* bixbyite In2O3 [Ia-3], Al on In's site, charge +1, C2 symmetry, local vibrational mode: the 2nd highest of 2, mostly of atoms other than the defect's Al, in a phonon gap: r2SCAN (remark: its lab check passed, but had no case like this; may lie within the host's longitudinal optical band) harmonic vibrational wavenumber 268 cm⁻¹